Compound  Symmetry  Method  Result
BaRhSbO6  P312  r²SCAN  minimum Rh–O interatomic distance 1.96 angstrom; minimum Sb–O interatomic distance 1.99 angstrom; minimum Ba–O interatomic distance 2.70 angstrom
ZrMoSb4  Cm  r²SCAN  minimum Mo–Sb interatomic distance 2.80 angstrom; smallest antimony–antimony separation d_min 2.83 angstrom; minimum Zr–Sb interatomic distance 2.97 angstrom
LiPbCeBr6  P-31c  r²SCAN+U  minimum Li–Br interatomic distance 2.77 angstrom; minimum Ce–Br interatomic distance 2.92 angstrom; minimum Pb–Br interatomic distance 3.05 angstrom
C6H5Br3Se  C2/c  r²SCAN+rVV10  minimum C–H interatomic distance 1.08 angstrom; smallest carbon–carbon separation d_min 1.39 angstrom; minimum C–Se interatomic distance 1.94 angstrom; minimum Se–Br interatomic distance 2.40 angstrom; minimum H–Br interatomic distance 2.96 angstrom; smallest bromine–bromine separation d_min 2.98 angstrom
CsPuGeSe3  P21/m  r²SCAN+rVV10  minimum Ge–Se interatomic distance 2.44 angstrom; minimum Pu–Se interatomic distance 2.89 angstrom; minimum Cs–Se interatomic distance 3.60 angstrom
Hf2CrPd  P4/mmm  r²SCAN  minimum Hf–Cr interatomic distance 2.79 angstrom; minimum Hf–Pd interatomic distance 2.87 angstrom
Ca2NiSbO6  P-1  r²SCAN+U  minimum Ni–O interatomic distance 1.91 angstrom; minimum Sb–O interatomic distance 1.96 angstrom; minimum Ca–O interatomic distance 2.32 angstrom
Ca8Ir2In  C2  r²SCAN  minimum Ca–Ir interatomic distance 2.88 angstrom; minimum Ca–In interatomic distance 3.16 angstrom
NaBa2Ni3O6  C2/m  r²SCAN+U  minimum Ni–O interatomic distance 1.84 angstrom; minimum Na–O interatomic distance 2.37 angstrom; minimum Ba–O interatomic distance 2.73 angstrom
SOBr2  Pca21  r²SCAN+rVV10  minimum S–O interatomic distance 1.45 angstrom; minimum S–Br interatomic distance 2.26 angstrom
Mn2IrPt5  Pbam  r²SCAN  minimum Ir–Pt interatomic distance 2.72 angstrom; minimum Mn–Pt interatomic distance 2.72 angstrom; smallest platinum–platinum separation d_min 2.74 angstrom
La4Bi2TeSe  P2/m  r²SCAN+rVV10  minimum La–Se interatomic distance 3.15 angstrom; minimum La–Bi interatomic distance 3.22 angstrom; minimum La–Te interatomic distance 3.23 angstrom
AlOsO4  I41md  r²SCAN  minimum Al–O interatomic distance 1.89 angstrom; minimum Os–O interatomic distance 1.93 angstrom
Rb3Ac2BiSe6  C2/m  r²SCAN+rVV10  minimum Bi–Se interatomic distance 3.00 angstrom; minimum Ac–Se interatomic distance 3.11 angstrom; minimum Rb–Se interatomic distance 3.43 angstrom
Ce2OSe2  Ibam  r²SCAN  minimum Ce–O interatomic distance 2.36 angstrom; minimum Ce–Se interatomic distance 3.00 angstrom
V11Al  Immm  r²SCAN  smallest vanadium–vanadium separation d_min 2.55 angstrom; minimum V–Al interatomic distance 2.67 angstrom
Tl3PaGe2Te6  C2/m  r²SCAN+rVV10  minimum Ge–Te interatomic distance 3.00 angstrom; minimum Pa–Te interatomic distance 3.00 angstrom; minimum Tl–Te interatomic distance 3.41 angstrom
CsKCuBr4  P2_1/m  r²SCAN+rVV10  minimum Cu–Br interatomic distance 2.36 angstrom; minimum K–Br interatomic distance 3.25 angstrom; minimum Cs–Br interatomic distance 3.56 angstrom
Zr8Fe2Zn  C2/m  r²SCAN  minimum Zr–Fe interatomic distance 2.44 angstrom; minimum Zr–Zn interatomic distance 2.91 angstrom
Sr2Mg3Zn4  Cmce  r²SCAN  minimum Mg–Zn interatomic distance 2.77 angstrom; minimum Sr–Zn interatomic distance 3.14 angstrom
TbFe2Ge2  I4/mmm  r²SCAN  minimum Fe–Ge interatomic distance 2.45 angstrom; minimum Tb–Ge interatomic distance 3.04 angstrom
Fr2IF  P4/nmm  r²SCAN+rVV10  minimum Fr–F interatomic distance 2.78 angstrom; minimum Fr–I interatomic distance 4.01 angstrom
Sr4PtAg3  Pmm2  r²SCAN  smallest silver–silver separation d_min 2.85 angstrom; minimum Pt–Ag interatomic distance 2.87 angstrom; minimum Sr–Pt interatomic distance 3.17 angstrom; minimum Sr–Ag interatomic distance 3.23 angstrom
BiSe2Br4  P-1  r²SCAN+rVV10  smallest selenium–selenium separation d_min 2.31 angstrom; minimum Bi–Br interatomic distance 2.78 angstrom
Zr2Rh3Sn2  R3m  r²SCAN  minimum Zr–Rh interatomic distance 2.72 angstrom; minimum Rh–Sn interatomic distance 2.73 angstrom
Ni2Rh6Pd  C2/m  r²SCAN  smallest rhodium–rhodium separation d_min 2.57 angstrom; minimum Ni–Rh interatomic distance 2.60 angstrom; minimum Ni–Pd interatomic distance 2.67 angstrom
C3H5N  Pnma  r²SCAN+rVV10  minimum C–H interatomic distance 1.09 angstrom; minimum C–N interatomic distance 1.16 angstrom
HfTi2Pt4Sb4  I-42m  r²SCAN  minimum Pt–Sb interatomic distance 2.64 angstrom; minimum Ti–Pt interatomic distance 2.64 angstrom; minimum Hf–Pt interatomic distance 2.66 angstrom
Sr3EuN2I2  P3m1  r²SCAN+rVV10  minimum Eu–N interatomic distance 2.60 angstrom; minimum Sr–N interatomic distance 2.63 angstrom; minimum Eu–I interatomic distance 3.37 angstrom; minimum Sr–I interatomic distance 3.41 angstrom
Ba2Ag3InSb4  P-4m2  r²SCAN+rVV10  minimum Ag–Sb interatomic distance 2.74 angstrom; minimum In–Sb interatomic distance 2.93 angstrom; minimum Ba–Sb interatomic distance 3.69 angstrom
Y4AlSe3  Cmmm  r²SCAN+rVV10  minimum Y–Al interatomic distance 2.87 angstrom; minimum Y–Se interatomic distance 2.91 angstrom
Sr2Au3Bi  Fmmm  r²SCAN  smallest gold–gold separation d_min 2.74 angstrom; minimum Au–Bi interatomic distance 2.83 angstrom; minimum Sr–Au interatomic distance 3.34 angstrom